Simulation summary

- tetragonal Pd3Li4 (I4/mmm): DFT (LDA) ρ_calc 6.61 g cm⁻³, decomposition energy ΔEd (compound minus competing phases) 32 meV/atom, N(EF) 0.24 per eV per atom
- monoclinic LaSe2 (P2_1/c), (112) face: DFT (r2SCAN) surface energy per unit area 0.59 J/m2
- stannite GaZn2CuSe4 (I-42m): r2SCAN's bands fitted to HSE06's (with spin-orbit coupling) band-gap energy of the bands employed, from HSE06 with spin-orbit coupling (SOC) 1.73 eV
- NiRhBe2 (Fm-3m): DFT (r2SCAN) bulk modulus 213 GPa
- tetragonal TiScAs (I4/mmm): DFT (r2SCAN) modulus of rigidity (G) 74 GPa, Young's modulus of elasticity 183 GPa
- PrThCo4 (Pmmm): DFT (r2SCAN) (remark: 4f moments left out) magnetic moment 0.00 μB per atom
- tetragonal AlNi14Si (P4/mmm): DFT (r2SCAN) ρ_calc 8.56 g cm⁻³, decomposition energy ΔEd (compound minus competing phases) 32 meV/atom, cohesive energy per atom 4.77 eV/atom, N(EF) 1.17 per eV per atom
- tetragonal SnBa3N (P4/mmm): hybrid DFT (HSE06) calculated E_gap 0.00 eV